First-principles data

We ran r2SCAN on MoSi2 (I4/mmm) (C11b structure, in tension along [101], other stresses relaxed) and found that its elastic modulus E in the small-strain limit is 502 GPa. We ran r²SCAN-D4//PBE0-D3(BJ) on the gas-phase reaction [Zr(vinyl)4]2 → 2 Zr(vinyl)4 (remark: not checked against measurements) and found that its 298 K dissociation enthalpy is 53.5 kJ mol⁻¹. When the (100) facet of CoSi, Co/Si-terminated, with adsorbed CH3O (1.17 nm² cell) is calculated with r²SCAN+rVV10//rev-vdW-DF2 (remark: not checked against measurements; the surface itself rearranges; the energy of spin polarization is rev-vdW-DF2's; the slab's lower magnetic state isn't used), the Ē_f per adsorbate (θ = 6.8 nm⁻², zero of energy: CH4(g), H2O(g), H2(g)) is 0.35 eV. When the aqueous conversion of [Ce(SO4)2(H2O)5] (distorted capped square antiprismatic, singlet, ligand bound by 4 sulfuryl O) to [Ce(SO4)2(H2O)4] (dodecahedral, singlet, ligand bound by 4 sulfuryl O) (balanced by liquid water; ligand, in any protonation state: sulfate) is calculated with LC-ωPBE-D3(BJ)/SMD//B3LYP-D4 with no outer waters (remark: not checked against measurements), the ΔG°(25 °C) is -0.3 kJ mol⁻¹. When magnesium in place of an tantalum atom in amorphous Cu50Ta50 (mean over sites) is calculated with PBEsol on r²SCAN geometries (remark: not checked against measurements; a learned potential made the glass; only 2 sites gave a value), the E_sub (vs. bulk Mg and bulk Ta) is 0.75 eV. We ran HSE06 on r²SCAN geometries on an In atom (neighbours O at 2.11, 2.16, 2.16, 2.33 and 2.37 Å; H at 1.81 Å; nearest metal Zn at 3.00 Å; 1.81 Å from the defect) at interstitial H (charge -1; as H on metal; nearest metals In at 1.8 Å, In at 2.0 Å, In at 3.0 Å, Ga at 3.0 Å and Zn at 3.2 Å) in amorphous InGaZnO_x (In/Ga/Zn molar ratio 2/1/2) (remark: such values missed their lab check, which had only other elements; a learned potential made the glass; usually not the lowest form at this charge) and found that its nuclear quadrupole interaction constant C_Q(¹¹⁵In) is 350 MHz and its η (EFG) is 0.86. When the ligand transfer F* + HCl → Cl* + HF, which hands Cl to a top Si atom (originally bonded to 3 N and 1 F) on (0001) surface of β-Si3N4 covered with 6.0 F/nm² and 6.0 NH/nm² (1.50 nm² cell) is calculated with r²SCAN+rVV10, the net Bader charge on the reacting Si atom at the saddle point is 3.13 e, the net Bader charge on the reacting F atom at the saddle point is -0.79 e, the net Bader charge on the reacting H atom at the saddle point is 0.65 e and the net Bader charge on the reacting Cl atom at the saddle point is -0.66 e. When the reaction SiMe3(NMe2) → SiMe3* + NMe2* (SiMe3(NMe2) = (dimethylamino)trimethylsilane) on clean TiN(100) surface (1.16 nm² cell) is calculated with optB88-vdW//r²SCAN+rVV10 (remark: not checked against measurements), the reaction energy with the products still adsorbed, referenced to the separated reactants is -0.42 eV. We ran r2SCAN on hexagonal Al0.75Sc0.25N (layered, basal planes fixed flat) with site occupancies of 4.17% Be (cation) and 4.17% O (anion) (stress-free, one quasi-random Al34Sc12Be2N46O2 cell) (remark: not checked against measurements) and found that its a-axis lattice parameter is 3.386 Å and its c-axis lattice parameter is 4.260 Å. When Pt5InAs (P4/mmm) (r2SCAN structure) is calculated with HSE06 + Boltzmann transport with a constant relaxation time (remark: the same calculation in r2SCAN missed its lab check on Hall coefficients for a constant mean free path; a component's sign depends on the scattering that is assumed), the ordinary low-field Hall coefficient RH for B ∥ a at 295 K (negative for electrons) is 11.2 ×10⁻¹⁰ m³/C, the low-field ordinary RH (295 K, H ∥ c) is 0.183 ×10⁻¹⁰ m³/C and the direction-averaged initial slope dρ_H/dB of the ordinary Hall resistivity at 295 K (negative if electron-like) is 7.50 ×10⁻¹⁰ m³/C. We ran r²SCAN+rVV10 on the reaction Hf* + 2 BCl3(g) → [2 B in Hf's place, with 2 Cl adsorbed]* + HfCl4(g) at a top Hf atom (originally bonded to 5 O) on adsorbate-free amorphous HfO2 (1.19 nm² cell) (remark: not checked against measurements; one patch of a glass that a learned potential made) and found that its ΔE_rxn of the conversion is -4.41 eV. We ran transition-state theory on optB88-vdW//r²SCAN+rVV10 on (2,4-dimethylpentadienyl)(ethylcyclopentadienyl)ruthenium adsorbed on a full inhibitor layer of aniline (bound by aniline → C6H6N* + ½ H2; 1.9 per nm²), less one molecule per cell, on Ru (0001), bare (1.57 nm² cell, gas at 10 Pa) (remark: not checked against measurements; with estimated vibrations) and found that its lg θeq for molecular adsorption at 250 °C, with no reactions considered is -1.7. We ran r²SCAN + Boltzmann transport (3- and 4-phonon and isotope scattering) on rutile SnO2 (P42/mnm) (300 K, relaxation-time approximation) and found that its mean free path below which phonons carry 10% of the heat is 13 nm, its mean free path below which phonons carry 50% of the heat is 79 nm and its mean free path below which phonons carry 90% of the heat is 1300 nm. We ran r2SCAN on a Zn atom (bonded to 3 O; to 4 O without the defect; 3.89 Å from the defect) at an O vacancy holding two H (charge 0; as two H on metals; the missing O was bonded to 1 In and 2 Ga; nearest metals Ga at 2.1 Å, Ga at 2.4 Å, In at 2.5 Å, Ga at 2.9 Å and Ga at 3.3 Å) in amorphous InGaZnO_x (In/Ga/Zn molar ratio 1/4/1) (remark: not checked against measurements; a learned potential made the glass; with the core hole its sign may differ) and found that its ΔEB(Zn 1s, initial state) with respect to the pristine-film Zn average is 0.11 eV and its initial-state Zn 1s core-level shift (CLS) from the same atom's binding energy in the pristine structure is -0.27 eV. When the conversion of surface-bound SiH4 to surface-bound SiH3 and one H adatom on Rh(111) with acac preadsorbed at an areal density of 1.3 nm⁻² (1.57 nm² cell, acac: acetylacetonate) is calculated with harmonic transition-state theory on RPBE//rev-vdW-DF2 (remark: a bond is so stretched that an adsorbate may be little more than its pieces; an adsorbed state may be short-lived; the path may rise further; only an estimate, as no saddle converged; further bonds break past the saddle), the log10 of the reverse rate constant in s⁻¹ at 300 °C, per site at unit coverages is -4.8. When a PKA on the Si sublattice of ordered Si0.5Ge0.5 (F-43m) (bonded to 4 Ge, 144-atom cell at 0 K, kicked along [1 1 0.17], 28° from pointing at a bonded neighbour, on a line that passes 0.5 Å from the Si atom 3.9 Å ahead) is calculated with r²SCAN molecular dynamics, the maximum kinetic energy of any atom other than the PKA at a recoil energy of 20.6 eV is 5.1 eV, the maximum kinetic energy of any atom other than the PKA at a recoil energy of 22.6 eV is 5.5 eV, the maximum kinetic energy of any atom other than the PKA at a recoil energy of 24.8 eV is 5.8 eV, the maximum kinetic energy of any atom other than the PKA at a recoil energy of 29.7 eV is 6.5 eV, the maximum kinetic energy of any atom other than the PKA at a recoil energy of 35.7 eV is 7.3 eV and the maximum kinetic energy of any atom other than the PKA at a recoil energy of 39.1 eV is 7.6 eV. When trimethylgallium adsorbed on a full inhibitor layer of aniline (bound by aniline + OH* → C6H6N* + H2O; 4.5 per nm²) on a-Al2O3 (7.2 OH/nm²) (1.11 nm² cell) is calculated with transition-state theory on ωB97M-V//r²SCAN+rVV10 (remark: not checked against measurements; one patch of a glass that a learned potential made; the slab has a lower form; with estimated vibrations), the log10(k_des/s⁻¹) for molecular desorption at 150 °C is 12.0 and the log10(k_des/s⁻¹) for molecular desorption at 250 °C is 12.8. We ran r²SCAN-D4/SMD//B3LYP-D4 with no outer waters on the aqueous conversion of [Cu(C2H2O2S)(H2O)3] (square pyramidal, doublet, ligand bound by 1 carboxyl O and 1 thiol S) to [Cu(C2H2O2S)(H2O)2] (square planar, doublet, ligand bound by 1 carboxyl O and 1 thiol S) (balanced by liquid water; ligand, in any protonation state: thioglycolate) (remark: not checked against measurements) and found that its ΔG°(25 °C) is -0.1 kJ mol⁻¹. When the reaction Si-O + HF → Si-F + H-O of one molecule with one Si-O bond in organosilicate glass (SiCOH) with CH2 as a quarter of its bridges (modelled as Si32C16O48H32) (at one 1.63 Å bond picked as typical, with the attacked Si bonded to 4 O, and the leaving O to 2 Si at an angle of 128° to the bond, in the product) is calculated with r²SCAN+rVV10 (remark: the glass is a bond-switching model), the Si(attacked)–O(leaving) distance is 2.61 Å, the r(Si_attacked–F_molecule) is 1.62 Å, the distance between the attacking molecule's fluorine and the transferring hydrogen is 1.77 Å and the distance between the leaving O and the transferred H is 0.97 Å. When the gas-phase reaction BiMe2(nPr) → BiMe2 + nPr is calculated with a collision-limit estimate on CCSD(T)//PBE0-D3(BJ) (remark: not checked against measurements), the maximum possible log10 k∞ at 200 °C, k∞ in s⁻¹ is -3.5, the maximum possible log10 k∞ at 300 °C, k∞ in s⁻¹ is 0.5 and the maximum possible log10 k∞ at 400 °C, k∞ in s⁻¹ is 3.3. When the etch step (*Ge)(*Si)(*SiH)SiH + HCl(g) → (*Ge)(*SiH)SiHCl + *SiH (HCl breaking the Si-Si back bond; Ge in place of one of the site's Si neighbours) on Si(100)-(2×1), with one H on each dimer atom (1.18 nm² cell) is calculated with RPBE//r²SCAN+rVV10 (remark: not checked against measurements; other bonds change too), the reaction energy with the separated reactants as the zero of energy is 0.18 eV. We ran dielectric-dependent range-separated hybrid r²SCAN on intralayer Ti interstitial in free-standing monolayer 2H-WS2 (remark: the same atoms are lower as another defect; such values missed their lab check) and found that its (0/+1) defect level above the top of the valence band is 0.67 eV, its (0/+1) defect level below the bottom of the conduction band is 2.25 eV, its vacuum-aligned ε(+1/0) is -5.76 eV, its (-1/0) defect level above the top of the valence band is 2.03 eV, its (-1/0) defect level below the bottom of the conduction band is 0.90 eV and its vacuum-aligned ε(0/-1) is -4.40 eV. When interstitial Al in MgO (Fm-3m) is calculated with r²SCAN with HSE06 band edges (remark: a lower state may be missing; an unsure finite-size correction), the ZPL position for hole capture by a center of charge +2 is 4.44 eV, the structural relaxation energy after a defect of charge +2 captures a hole is 2.55 eV, the average phonon energy ⟨ħω⟩ for hole trapping at a defect of charge +2 is 50 meV, the lower bound on the HR factor for hole capture at charge +2 is 50.7, the classical hole capture barrier (q = +2) is 0.35 eV and the luminescence band width at 300 K for capture of a hole by the defect with charge +2 is 0.97 eV. When the gas-phase dissociative electron attachment e⁻ + SiH3(NMe2) → SiH2(NMe2)⁻ + H is calculated with CCSD(T)//ωB97X-D3(BJ) (remark: not checked against measurements), the thermochemical threshold at 0 K is 2.66 eV. When an ordered monolayer of the alcohol C8H18O (R-OH → RO* + ½ H2, R = octyl) on bare (111)-oriented copper surface (3.64 molecules per nm², 1 per cell) is calculated with r²SCAN+rVV10 on rev-vdW-DF2 geometries (remark: this kind of calculation missed its lab check; such changes were mostly too negative), the work function change upon coating is -1.55 eV. We ran PBE0-D3(BJ)//ωB97X-D3(BJ) on an intermediate of the gas-phase silylation Ir(Me-amd)(CO)2 + SiH4 → Ir(SiH3)(CO)2 + HMe-amd (singlet, whose only reacting bonds are the old Ir-N and the new Ir-Si; HMe-amd: N,N'-dimethylacetamidine, Me-amd: N,N'-dimethylacetamidinate) (remark: not checked against measurements) and found that its relative enthalpy ΔH at 298 K (isolated reactants taken as zero) is -54.0 kJ mol⁻¹. When the etch step (*O)2(*S)SiF + HF(g) → (*O)2SiF2 + *SH (HF breaking the Si-S back bond; S in place of one of the site's O neighbours) on low-cristobalite SiO2(101) carrying 4.9 single silanol (≡Si–OH) sites per nm² (1.63 nm² cell) is calculated with r²SCAN+rVV10, the outward supercell dipole with surface-bound products minus that of the starting surface is 0.10 e Å. When the 12 Zn atoms in amorphous In-Ga-Zn oxide (In:Ga:Zn = 4:1:1) (defect-free, quenched sample 1) is calculated with r2SCAN (remark: such values missed their lab check; a learned potential made the glass), the mean absolute C_Q(⁶⁷Zn) (all sites) is 22.3 MHz and the magnitude of the ⁶⁷Zn quadrupole coupling constant C_Q averaged over the 9 atoms with 4 O nearest neighbors is 22.8 MHz. We ran transition-state theory on optB88-vdW//r²SCAN+rVV10 on the reaction [C4H9O3P]H* + Hf(NMe2)4 → [C4H9O3P]Hf(NMe2)3* + HNMe2 (Hf(NMe2)4 = tetrakis(dimethylamido)hafnium) at a full inhibitor layer of butylphosphonic acid (bound by BuPO3H2 + OH* → PC4H10O3* + H2O; 4.7 per nm²), less one molecule per cell, on a-Ta2O5 (4.7 OH/nm²) (1.27 nm² cell, gas at 10 Pa) (remark: not checked against measurements; one patch of a glass that a learned potential made; the reference layer relaxed to a lower form; the slab has a lower form; with estimated vibrations) and found that its base-10 logarithm of the per-site net rate in s⁻¹ at 150 °C, assuming no competing reactions is 4.1, its base-10 logarithm of the per-site net rate in s⁻¹ at 250 °C, assuming no competing reactions is 4.1 and its base-10 logarithm of the per-site net rate in s⁻¹ at 350 °C, assuming no competing reactions is 4.0. We ran HSE06 on r²SCAN+rVV10 geometries on (Sr, Sn)-codoped w-GaN with Sr on 25% and Sn on 25% of cation sites (stress-free, one quasi-random Ga24Sr12Sn12N48 cell) (remark: this method missed its lab check; a structure has almost no gap, so the k-mesh may be too coarse) and found that its theoretical VBM–CBM gap (counting any defect levels) is 0.65 eV. We ran r2SCAN on w-AlN:Er with Er at 16.7% of cation sites (stress-free, one quasi-random Al40Er8N48 cell, single domain) (remark: not checked against measurements) and found that its elastic constant C11 is 323 GPa, its elastic constant C12 is 137 GPa, its elastic constant C13 is 118 GPa, its elastic constant C33 is 292 GPa and its elastic constant C44 is 99 GPa. We ran r²SCAN on HSE06 geometries on a vacancy on the N sublattice in c-BN (charge 0, spin 1/2, about D2d symmetry, nucleus: N with 4 B at 1.56 Å, 3.89 Å from the atom with the most spin, mean of 8 alike) and found that its e²Qq/h (¹⁴N) is -0.02 MHz and its spin-up minus spin-down electron count in the atom's Voronoi cell is 0.002 electrons.